First-principles data

Task: estimate the ωB97M-V//r2SCAN+rVV10 with a CCSD(T) cluster correction result for the reaction O-H* + SiH3(NSi2H6) → O-SiH2(NSi2H6)* + H2 (first ligand exchange) on OH-terminated amorphous SiO2 (4.1 OH/nm²) (surface supercell of 1.45 nm²) (remark: not checked against measurements; one patch of a glass that a learned potential made).
Answer: adsorption energy before reaction (negative if bound) -0.77 eV, energy change on going from the separated reactants to the separated products -1.40 eV, pre-desorption reaction energy, from separated reactants to adsorbed products -1.46 eV and product desorption energy 0.06 eV